## ordered In₀.₂₅Ga₀.₂₅Al₀.₅ in Pm
PBEsol results
V/N: 19.2 Å3/atom

## Ga₇P₄Sb₃ in R3
PBE results
GH: 39.91 GPa
aggregate Young's modulus Y (VRH): 98.10 GPa
elastic stiffness constant C11: 119.3 GPa
elastic stiffness constant C12: 34.06 GPa
elastic stiffness constant C13: 27.10 GPa
elastic stiffness constant C33: 128.1 GPa

## CeTe₃ in Cmcm, sheet, 1-layer slab
PBE+D3(BJ) results
formation enthalpy: -0.91 eV atom⁻¹

## ordered NiGe₀.₅Si₀.₅ in P2₁/m
PBEsol results
remark: without LO-TO splitting
top zone-centre optical mode: 390 1/cm